clean GaN(0001)-2×2 with Ga adatoms, neutral Ca atom on Ga's site, 1.05 nm² cell
functional: RPBE//r²SCAN+rVV10
remark: r2SCAN+rVV10 missed its lab check; includes a rearrangement of the surface; the polar slab has an unscreened field
segregation energy from the fifth atomic layer to the top atomic layer (a site that bears an adatom) (negative if favourable): -1.38 eV
segregation energy from the fifth atomic layer to the top atomic layer (a threefold site) (negative if favourable): -1.89 eV
segregation energy from the fifth atomic layer to the third atomic layer (negative if favourable): -0.19 eV